Computed values

- ordered Rb0.5K2.5As [P3m1], (11-20) face, 14.4 Å film: PBEsol surface energy per unit area 0.25 J m-2
- Nb3Au2 [I4/mmm], (110) face, 4.8 Å film: PBEsol surface energy per unit area 1.84 J m-2
- Y5PtTe4 [I4/mmm], (110) face, 6.0 Å film: PET-OMat-S (machine-learned potential) surface energy per unit area 0.41 J m-2
- Y3AgZn2 [P4/mmm], (110) face, 7.5 Å film: r2SCAN+D3(BJ) surface energy per unit area 1.36 J m-2